Simulation summary

| formula | space group | system | method | remark | result |
|---|---|---|---|---|---|
| tin vanadium oxide Sn3V2O8 | - | 2D form, biaxially strained in plane by +3.6% | revPBE | - | IP 5.47 eV |
| InSc2BN4 | Cm | -1.5% biaxial strain in the (010) plane | r2SCAN meta-GGA | - | conduction-band effective mass 0.22 m_0 |
| PbSn4Se5 | I4/mmm | - | PET-OMAD-S (machine-learned potential) | - | average volume per atom 26.7 Å³ per atom |
| ordered Ca0.5Sr0.5SnO3 | P4/mmm | at 1.5 GPa | DFT (PBEsol) | doubtful | harmonic mean of the directional hole effective masses 0.995 m_0 |
| ordered In0.25Ga0.5Al0.25Sb | Pmm2 | at 4 GPa | PET-OMat-S (machine-learned potential) | without LO-TO splitting | top zone-centre optical mode 338 cm^-1 |
| cesium rubidium iron oxide Cs2Rb3Fe3O6 | I-42d | - | PBE+U | - | net magnetic moment μ 0.21 μB per atom |
| In3BN4 | Pm | - | DFT (PBE) | - | mean distance between the indium site and the 4 closest atoms 2.172 Å |
| InBAsSb | P3m1 | - | DFT (PBE) | - | density 5.643 g/cm^3; mean nearest-neighbour distance 2.305 Å; cell parameter a 4.003 Å; length of lattice vector c 6.834 Å; mean distance between the boron site and the 4 closest atoms 2.343 Å |